Within PBEsol, PbSiGe₂ (P4̄m2) (+2.4% [100] uniaxial strain) is found to have an E_strained − E_unstrained of 3.314 meV atom⁻¹ and a uniaxial tensile stress (negative in compression) of 1.704 GPa.
Within PBE, Zr3TiO8 (I-42m) (+2% biaxial strain in the (001) plane, other dimensions held) is found to have an E_strained − E_unstrained of 14.29 meV atom⁻¹ and a half-trace of the in-plane stress tensor (compression negative) of 9.732 GPa.